DFT results

crystal	space group	case	functional	remark	result
polar orthorhombic (Pca21) ZrO2 with Ti on 6.25% of the cation sites	-	(001) film at -3% biaxial strain, one quasi-random Zr30Ti2O64 cell	DFT-PBEsol	not checked against measurements	cell length a 5.091 Å; lattice parameter b 4.879 Å; unit-cell edge c 5.160 Å
a single Ga adatom on bare Si(100), with buckled dimers (p(2×2))	-	-	r²SCAN+rVV10	-	shortest adatom–Si bond length at the saddle point of the hop with the lowest activation energy 2.48 Å; hTS of the easiest hop (zero at the clean surface's outermost atom) 1.42 Å; Bader charge at the saddle point for the most favorable hop 0.36 e; magnitude of the adatom's Hirshfeld spin moment at the transition state of the lowest-barrier hop 0.12 Bohr magnetons
pristine Pt(111)	-	reaction Hf(NMe2)4 → C8H23HfN4* + H* (by C-H scission; Hf(NMe2)4 = tetrakis(dimethylamido)hafnium) at a full inhibitor layer of acetylacetone (enol) (bound by Hacac → C5H7O2* + ½ H2; 2.4 per nm²), less one molecule per cell,, 1.67 nm² cell	rev-vdW-DF2//r²SCAN+rVV10	not checked against measurements	apparent activation energy relative to the separated reactants -0.64 eV; energy barrier with respect to the adsorbed state 0.40 eV; inhibitor-induced shift in transition-state energy (inhibited minus uninhibited surface, each at its best site) 2.13 eV; adsorbed-product state energy with respect to the isolated reactants -1.20 eV
Mo(PF)F(ads) → Mo(PF)(ads) + F(ads) on the Mo(110) surface	-	-	harmonic transition-state theory on rev-vdW-DF2	this method missed its lab check on barriers	lg(k_fwd/s⁻¹) at 200 °C 6.6; lg(k_fwd/s⁻¹) at 300 °C 7.7; lg(k_fwd/s⁻¹) at 400 °C 8.5; log10 of the backward rate constant in site⁻¹ s⁻¹ at 300 °C and unit coverages 10.2
TiN(111) + 1 ML O (next-layer N sites) + 1/3 ML H (on O)	-	reaction O-H* + MoO2Br2 → O-MoOBr2(OH)*, 0.93 nm² cell, gas at 10 Pa	transition-state theory on optB88-vdW//r²SCAN+rVV10	r2SCAN+rVV10 missed its lab check on sticking probabilities	log10 kr (reverse reaction, kr in s⁻¹) at 250 °C 12.1
pristine Ru(0001)	-	one impact of a neutral 25 eV F atom, incident along the normal, aimed at a point 0.1 Å from the highest Ru atom, on a line that passes 0.10 Å from Ru at the top and 1.48 Å from Ru 2.0 Å below the top, slab at 0 K, depths below the host's highest atom, negative above it	r²SCAN molecular dynamics	one trajectory, not a mean	projectile kinetic energy Ek at time 25.4 fs 13.46 eV
hydroxylated (0001) surface of α-quartz SiO2 with 9.7 geminal Si-OH groups per nm²	-	etch step (*O)2SiCl2 + HF(g) → (*O)SiCl2F + *OH (HF breaking the Si-O back bond), 1.44 nm² cell	rev-vdW-DF2//r²SCAN+rVV10	not checked against measurements	initial-state adsorption energy Ead (negative for binding) -0.44 eV; E_rxn (product minus isolated reactants) 0.09 eV; ΔEr for the best of the sites examined (separated reactants to product) -0.41 eV
β-Si3N4(0001) with 6.0 OH and 6.0 NH per nm², after replacing 0.7 OH per nm² by F	-	1.50 nm² cell	r²SCAN+rVV10	the starting surface has a lower form	surface-modification-induced change in vacuum level relative to the electrostatic potential at the slab center -0.04 eV
amorphous HfO2 with 6.7 OH per nm²	-	reaction OH* + BuPO3H2 → O2P(OH)Bu* + H2O (BuPO3H2 = butylphosphonic acid), 1.19 nm² cell	r²SCAN+rVV10	one patch of a glass that a learned potential made	dTS(H–O) of the bond formed in the reaction 0.99 Å; dTS(Hf–O) of the bond formed in the reaction 2.83 Å; O–H separation at the saddle point for the bond that breaks 1.61 Å; Hf–O separation at the saddle point for the bond that breaks 2.35 Å; lower limit of the transition-state imaginary frequency 53 1/cm
gaseous CH2C≡CH	-	name: propargyl radical	ωB97M-V//ωB97X-D3(BJ)	-	energy of the relaxed cation relative to the cation at the neutral geometry -0.03 eV; energy change on structural relaxation of the anion after vertical electron attachment -0.24 eV
atomic O adsorbed on a-InGaZnO4 with 6.9 OH nm⁻²	-	coverage 0.86 per nm²	RPBE-D3//r²SCAN+rVV10	not checked against measurements; one small patch, and a learned potential made the glass; the surface is metastable, as it has a lower form; a bond of the surface opens	E_ads (negative for stable adsorption) -2.32 eV; energy of adsorption from half an isolated O2 molecule 0.57 eV
gas-phase dissociative electron attachment e⁻ + pyrimidine → C4H3N2 (SMILES [c]1cncnc1) + H⁻	-	-	CCSD(T)//ωB97X-D3(BJ)	not checked against measurements	thermochemical threshold at 0 K 4.14 eV
aqueous cleavage of the Sn-O bond of Sn(CH3)(OH)2-OSn(OH)2CH3 (a cluster model of a tin-oxo resist) by H2PO4⁻	-	3 further explicit waters, etchant at 1 mol/L, a path on which the metal first binds the new group	ωB97M-V/C-PCM//B3LYP-D4	this method missed its lab check; the change with temperature is unreliable; the metal has fewer neighbors than in many solids, so may react far more easily than its film; the metal may hold too few waters; ωB97M-V's barriers on metals are below measured ones; forms with a further bridge, which can be much lower, were left out	log10 of the Eyring rate constant per bond (s⁻¹) at 80 °C and 1 M etchant 6.8; log10 of the Eyring rate constant per bond (s⁻¹) at 160 °C and 1 M etchant 8.0
F atom transfer from adsorbed SiF3 to the Si-terminated C54-TiSi2(111) surface, leaving SiF2*	-	-	optB88-vdW//rev-vdW-DF2	the same calculation in rev-vdW-DF2 missed its lab check; the top lies below the separated reactants or products	Ea from the adsorbed reactant 0.47 eV
non-crystalline SiO2 layer over a non-crystalline InGaZnO4 underlayer	-	Zn atom (bonded to 5 O at 1.98 to 2.30 Å; 2.7 Å from the defect's centre; 0.2 Å into the amorphous InGaZnO4 from the interface) at an O vacancy with added F (charge +1; 2.1 Å into the amorphous SiO2 from the interface) in a stack	HSE06 ΔSCF	atoms' shifts narrowly missed their lab check; one small model of the interface; includes a wider rearrangement of the stack; atoms move off their sites	Zn 2p core-level shift relative to the same atom in the defect-free structure 0.61 eV
the reaction Mo((CH3)3CN)(NH2)* → Mo((CH3)3CNH)(NH)* on Mo/N-terminated β-Mo2N(001)	-	-	harmonic transition-state theory on optB88-vdW//rev-vdW-DF2	the same calculation in rev-vdW-DF2 missed its lab check on barriers; the program warned about an electronic state; a much lower path may exist	lg(k_fwd/s⁻¹) at 200 °C -13.6; lg(k_fwd/s⁻¹) at 300 °C -8.9; lg(k_fwd/s⁻¹) at 400 °C -5.6
eighth intermediate in the aqueous cleavage of the Si-N bond of Si(NH2)2F-NHSiH3 (a cluster model of silicon nitride) by water (helped by H2SO4)	-	3 further explicit waters, etchant at 1 mol/L, its parts already together, associative path; at this point: adduct	ωB97M-V/SMD//B3LYP-D4	-	Wiberg bond index of the Si–N bond to the leaving group 0.46; IAO partial charge of the central Si 1.81 e; IAO atomic charge on the departing N atom -0.93 e
amorphous In-Ga-Zn-O (In:Ga:Zn = 2:2:1)	-	O atom (bonded to 2 In and 1 Ga at 1.83 to 2.16 Å), defect-free, quenched sample 1	LAK on r²SCAN geometries	such values missed their lab check; a learned potential made the glass	¹⁷O quadrupolar coupling constant C_Q 4.35 MHz
amorphous GaZnO_x (Ga/Zn = 1/1)	-	Ga atom (bonded to 5 O; to 4 O without the defect; 3.78 Å from the defect) at an O vacancy (charge 0; the missing O was bonded to 1 Ga and 3 Zn; nearest metals Zn at 1.5 Å, Ga at 1.7 Å, Zn at 1.8 Å, Zn at 2.5 Å and Ga at 3.3 Å)	LAK on r²SCAN geometries	such values missed their lab check; a learned potential made the glass	⁷¹Ga C_Q -26.6 MHz
RbGa7	R-3m	r2SCAN structure	PBEsol + Boltzmann transport with a constant mean free path	the same calculation in r2SCAN missed its lab check; a component's sign depends on the scattering that is assumed; so anisotropic that a polycrystal's value can lie far from the mean	ordinary RH at 295 K (H ∥ a, low-field limit, negative if electron-like) -59.4 ×10⁻¹⁰ m³/C; ordinary weak-field Hall coefficient at 295 K with the field along the c axis (negative for electron-like carriers) -16.8 ×10⁻¹⁰ m³/C; direction-averaged ordinary low-field Hall coefficient RH at 295 K (negative for electrons) -45.2 ×10⁻¹⁰ m³/C
gas-phase electron–SiFBrI2 collision process yielding the SiFBrI⁺ fragment ion, a neutral I atom and 2 free electrons	-	-	CCSD(T)//ωB97X-D3(BJ)	not checked against measurements	thermochemical threshold at 0 K 10.69 eV
gaseous Sb(SH)	-	name: (sulfanyl)antimony	ωB97M-V//ωB97X-D3(BJ)	-	energy of the relaxed cation relative to the cation at the neutral geometry -0.08 eV; energy change on structural relaxation of the anion after vertical electron attachment -0.06 eV
4H-silicon carbide	-	phosphorus–vacancy complex (P_Si–V_Si), 4H polytype, charge -2, spin 1/2, on the hexagonal site of Si and the quasi-cubic site of Si, about C1 symmetry, nucleus: C with 3 Si at 1.78 to 1.79 Å, 3.38 Å from the atom with the most spin	DFT-HSE06	-	A_iso(¹³C) 24.5 MHz; ¹³C anisotropic hyperfine parameter b (A∥ = a + 2b) 11.0 MHz; spin density integrated over the atom's Voronoi cell 0.115 electrons; site-projected net spin of s character (PAW sphere) 0.005 electrons; l = 1 component of the spin population in the atom's PAW sphere 0.061 electrons
gaseous Mo(CO)(CNMe)⁻	-	doublet, anion of: carbonyl(methyl isocyanide)molybdenum	B2GP-PLYP-D3(BJ)//ωB97X-D3(BJ)	spin-contaminated	electronic energy difference E(quartet) − E(doublet) 0.55 eV